- copper(II) tantalate (Imm2, #44): r2SCAN mean electron mass 12.00 m_e
- K2WO3S (C2/m, #12): r2SCAN mean electron mass 3.90 m_e
- Na3Mg2F7 (I4/mmm): r2SCAN mean electron mass 0.58 m_e
- Ga3Am(BO3)4 (C2, #5): r2SCAN mean electron mass 26.00 m_e
- Ca2Ru2O7 (Ima2, #46): r2SCAN mean electron mass 1.40 m_e
- SrGeSe2 (Pmc21, #26): r2SCAN+rVV10 mean electron mass 0.36 m_e
- C16H10FNOS (P-1): r2SCAN+rVV10 mean electron mass 3.30 m_e
- Ca2CrNbO6 (P21/c): r2SCAN+U mean electron mass 0.98 m_e
- NaNb13O33 (C2/m): r2SCAN mean electron mass 0.97 m_e
- ordered Sr0.25Ca0.75Br2 (R-3m, #166): r2SCAN+rVV10 mean electron mass 0.84 m_e
- RhSi2O(PO4)3 (P321, #150): r2SCAN mean electron mass 37.00 m_e
- K2Pu(BO3)2 (R-3m): r2SCAN mean electron mass 4.90 m_e